Formula & Space group & System & Functional & Remark & Result \\
\hline
tetragonal YScAl₂N₄ & P4/mmm & - & r2SCAN meta-GGA & - & E_f -1.4 eV/atom \\
Ir4SeS3F4 & R3m & - & r2SCAN+D3(BJ) & - & average electron effective mass 1.63 m_e \\
tetragonal BaAuZn₂Sn & I4mm & - & AM05 & - & computed band gap 0.0 eV \\
rhombohedral Nb₂W₃Al & R3̄m & - & r2SCAN meta-GGA & - & mass per unit volume 12.51 g cm⁻³; average nearest-neighbor distance ⟨d_NN⟩ 2.750 Å; lattice parameter along the a axis 5.179 Å; c 13.10 Å; mean W-site bond distance (CN = 6) 2.608 Å \\
trigonal V₅WC₃ & P3m1 & - & rMS-RPBEl & - & E_f -0.4 eV/atom \\
tetragonal Ca₂CdZnO₄ & I4̄2m & - & HSE06 hybrid DFT & - & average electron effective mass 0.34 m_e \\
monoclinic Be₂Sn₂PAs₃ & C2 & -1.5% isotropic strain within the (001) plane & HSE06 hybrid DFT & - & computed band gap 1.2 eV \\
cubic Sn₃InO & Pm3̄m & -1% isotropic strain within the (001) plane & SevenNet-l3i5 (machine-learned potential) & - & lowest zone-centre optic mode frequency (negative when imaginary) -285.5 cm-1 \\
YTiSe & P4/nmm & - & MACE-MPA-0 (machine-learned potential) & - & E_f -1.0 eV/atom \\
hexagonal ZrRu₆Si₄ & P6̄m2 & - & r2SCAN meta-GGA & - & lowest zone-centre optic mode frequency (negative when imaginary) 91.82 cm-1 \\
AuCN & P6mm & - & sX-LDA & - & computed band gap 2.2 eV \\
BaPdSb2 & Cmcm & - & DFT (PBEsol) & without LO-TO splitting & highest phonon wavenumber at q = 0 (without LO–TO splitting) 174 cm-1 \\
trigonal TiPtS₂Te₂ & P3m1 & keeping the SnPtS₂Te₂ lattice & rVV10 & - & average nearest-neighbor distance ⟨d_NN⟩ 2.651 Å; mean Ti-site bond distance (CN = 6) 2.581 Å \\
triclinic Ag₂Al₂Se₂TeS & P1 & external pressure of 6 GPa & mBEEF & - & mean atomic volume 23 Å³ per atom \\
ZnLiVO4 & Cmcm & at 5 GPa & HSE06+BSE & - & E_B of the lowest-lying direct exciton 0.999 eV; photon energy of the first optically allowed exciton resonance 3.842 eV; real part of the complex refractive index at 589 nm with excitonic effects 2.167 \\
ZrW2AlC2 & P63/mmc & - & PET-OMAD-S (machine-learned potential) & - & E_f -0.4 eV/atom \\